We ran r²SCAN on Bi_Cu in Ca1 Cu2 O3 in #59 (1 in 16) (remark: doubtful) and found that its ΔE_sub is 0.49 eV.

When the (001) surface of Ti8 Zn1 in #139 (7.8 Å film) is calculated with WC, the DOS near EF (about ±0.2 eV) is 1.345 states/eV per atom.